Calculated properties

- ZrCoOsGa (F-43m, No. 216): r²SCAN magnetic moment 0.00 μ_B/atom
- demicheleite-(I) (BiSI) (Pnma): vdW-DF3-opt2 magnetic moment 0.00 μ_B/atom
- Cs2OsO4Cl2 (C2, No. 5): r²SCAN+rVV10 magnetic moment 0.00 μ_B/atom
- Sc7Ti3Ge2Si8 (Pm, No. 6): PBE magnetic moment 0.00 μ_B/atom